First-principles data

## intermetallic MgAu3Sn in Pmmn
DFT (r2SCAN) results
mean Mg Bader volume: 5.9 Å3
mean Au Bader volume: 23.9 Å3
mean Sn Bader volume: 22.4 Å3

## LaTcO4Cl in C2/m
DFT (r2SCAN) results
mean La Bader volume: 18.5 Å3
mean Tc Bader volume: 12.6 Å3
mean O Bader volume: 16.9 Å3
mean Cl Bader volume: 33.0 Å3

## intermetallic EuGa4 in I4/mmm
DFT (r2SCAN) results
mean Eu Bader volume: 20.8 Å3
mean Ga Bader volume: 20.0 Å3

## intermetallic EuPdPtAl2 in P4/nmm
DFT (r2SCAN) results
mean Eu Bader volume: 19.1 Å3
mean Pd Bader volume: 25.4 Å3
mean Pt Bader volume: 35.2 Å3
mean Al Bader volume: 8.2 Å3

## intermetallic La6Co2Ru in C2/m
DFT (r2SCAN) results
mean La Bader volume: 30.0 Å3
mean Co Bader volume: 26.0 Å3
mean Ru Bader volume: 29.8 Å3

## NaNbOBr4 in C2
r2SCAN+rVV10 results
mean Na Bader volume: 10.5 Å3
mean Nb Bader volume: 11.1 Å3
mean O Bader volume: 14.7 Å3
mean Br Bader volume: 36.0 Å3

## calcium zirconium ruthenium oxide CaZrRuO6 in P-31c
DFT (r2SCAN) results
mean Ca Bader volume: 12.2 Å3
mean Zr Bader volume: 10.2 Å3
mean Ru Bader volume: 9.3 Å3
mean O Bader volume: 14.5 Å3

## Ba8SbAs3Br4 in R-3m
r2SCAN+rVV10 results
mean Ba Bader volume: 30.6 Å3
mean Sb Bader volume: 55.7 Å3
mean As Bader volume: 48.2 Å3
mean Br Bader volume: 44.7 Å3

## yttrium manganese gallium sulfide Y3MnGaS7 in P63
DFT (r2SCAN) results
mean Y Bader volume: 14.6 Å3
mean Mn Bader volume: 10.7 Å3
mean Ga Bader volume: 11.5 Å3
mean S Bader volume: 26.3 Å3

## potassium thallium silver bromide KTlAgBr5 in C2/c
r2SCAN+rVV10 results
mean K Bader volume: 23.0 Å3
mean Tl Bader volume: 25.0 Å3
mean Ag Bader volume: 21.2 Å3
mean Br Bader volume: 39.5 Å3

## thallium strontium uranium selenide Tl3Sr2USe6 in C2/m
r2SCAN+rVV10 results
mean Tl Bader volume: 31.9 Å3
mean Sr Bader volume: 19.6 Å3
mean U Bader volume: 19.9 Å3
mean Se Bader volume: 35.7 Å3

## barium palladium platinum antimonide Ba2PdPt4Sb3 in P-4m2
DFT (r2SCAN) results
mean Ba Bader volume: 24.7 Å3
mean Pd Bader volume: 19.7 Å3
mean Pt Bader volume: 24.6 Å3
mean Sb Bader volume: 22.3 Å3

## BaAgTe2S4 in I-42m
r2SCAN+rVV10 results
mean Ag Bader volume: 20.1 Å3
mean Ba Bader volume: 25.4 Å3
mean Te Bader volume: 27.0 Å3
mean S Bader volume: 25.2 Å3

## cesium bismuth tin sulfide CsBiSnS3 in P21/m
r2SCAN+rVV10 results
mean Cs Bader volume: 38.2 Å3
mean Bi Bader volume: 21.7 Å3
mean Sn Bader volume: 24.0 Å3
mean S Bader volume: 33.5 Å3

## intermetallic FeNiIr2 in I-4m2
DFT (r2SCAN) results
mean Fe Bader volume: 9.4 Å3
mean Ni Bader volume: 10.1 Å3
mean Ir Bader volume: 16.0 Å3

## LaAgP2Se6 in P-31c
r2SCAN+rVV10 results
mean Ag Bader volume: 20.4 Å3
mean La Bader volume: 22.3 Å3
mean P Bader volume: 15.0 Å3
mean Se Bader volume: 33.0 Å3

## TaFeIrGa in F-43m
DFT (r2SCAN) results
mean Ta Bader volume: 12.9 Å3
mean Fe Bader volume: 12.1 Å3
mean Ir Bader volume: 20.3 Å3
mean Ga Bader volume: 12.0 Å3

## calcium gallium antimonide Ca5Ga2Sb6 in Pbam
r2SCAN+rVV10 results
mean Ca Bader volume: 14.9 Å3
mean Ga Bader volume: 20.7 Å3
mean Sb Bader volume: 42.9 Å3

## C18H12FeN5O3 in P21
r2SCAN+rVV10 results
mean Fe Bader volume: 9.2 Å3
mean C Bader volume: 9.9 Å3
mean O Bader volume: 18.3 Å3
mean N Bader volume: 12.3 Å3
mean H Bader volume: 6.0 Å3

## titanium vanadium indium carbide Ti4V2In3C3 in C2/c
DFT (r2SCAN) results
mean Ti Bader volume: 10.0 Å3
mean V Bader volume: 10.6 Å3
mean In Bader volume: 24.3 Å3
mean C Bader volume: 12.8 Å3

## intermetallic Mg3NiPd2 in P-3m1
DFT (r2SCAN) results
mean Mg Bader volume: 5.5 Å3
mean Ni Bader volume: 21.2 Å3
mean Pd Bader volume: 26.4 Å3

## magnesium cobalt fluoride MgCo2F6 in R3
r2SCAN+U results
mean Mg Bader volume: 4.5 Å3
mean Co Bader volume: 9.5 Å3
mean F Bader volume: 14.3 Å3

## potassium lithium protactinium selenide K3LiPa3Se8 in R-3m
r2SCAN+rVV10 results
mean K Bader volume: 22.1 Å3
mean Li Bader volume: 4.3 Å3
mean Pa Bader volume: 21.6 Å3
mean Se Bader volume: 40.2 Å3

## intermetallic YPd8Cu4 in I4/mmm
DFT (r2SCAN) results
mean Y Bader volume: 14.7 Å3
mean Pd Bader volume: 16.7 Å3
mean Cu Bader volume: 11.3 Å3

## lanthanum rhodium germanide La2RhGe2 in C2/m
DFT (r2SCAN) results
mean La Bader volume: 23.3 Å3
mean Rh Bader volume: 24.0 Å3
mean Ge Bader volume: 25.4 Å3

## V4SbTe8 in F-43m
r2SCAN+rVV10 results
mean V Bader volume: 12.2 Å3
mean Sb Bader volume: 30.7 Å3
mean Te Bader volume: 35.5 Å3

## intermetallic Sc2Pd5Sn in Pbam
DFT (r2SCAN) results
mean Sc Bader volume: 10.2 Å3
mean Pd Bader volume: 19.0 Å3
mean Sn Bader volume: 18.2 Å3

## intermetallic Ba2SrCaPd in P4/mmm
DFT (r2SCAN) results
mean Ba Bader volume: 40.1 Å3
mean Sr Bader volume: 69.1 Å3
mean Ca Bader volume: 36.3 Å3
mean Pd Bader volume: 50.2 Å3

## BaSr3Ca4 in Pmn21
DFT (r2SCAN) results
mean Ba Bader volume: 46.0 Å3
mean Sr Bader volume: 39.3 Å3
mean Ca Bader volume: 60.8 Å3

## intermetallic BaSrZn10 in Pmmm
DFT (r2SCAN) results
mean Ba Bader volume: 25.7 Å3
mean Sr Bader volume: 18.9 Å3
mean Zn Bader volume: 18.3 Å3

## La2Hf2O5Te2 in I4/mmm
r2SCAN+rVV10 results
mean La Bader volume: 19.5 Å3
mean Hf Bader volume: 11.3 Å3
mean O Bader volume: 16.6 Å3
mean Te Bader volume: 37.5 Å3

## Cs8AuI4Cl3 in R-3m
r2SCAN+rVV10 results
mean Cs Bader volume: 41.1 Å3
mean Au Bader volume: 50.4 Å3
mean I Bader volume: 62.5 Å3
mean Cl Bader volume: 41.1 Å3